{"formula": "BeHg2ZnTe4 (beryllium mercury zinc telluride)", "sg": "R3m, no. 160", "xc": "evGW0@r²SCAN", "computed direct band gap [eV]": 0.900}